Computed values

Task: estimate the r2SCAN on HSE06 geometries result for In_Hf-In_Hf in m-HfO2 (charge -1, spin 1/2, about C1 symmetry, nucleus: O with 1 Hf at 2.12 Å and 2 In at 2.19 to 2.27 Å, with the most spin) (remark: this charge is never the stable one).
Answer: ¹⁷O quadrupole coupling constant -12.5 MHz and spin-up minus spin-down electron count in the atom's Voronoi cell 0.748 electrons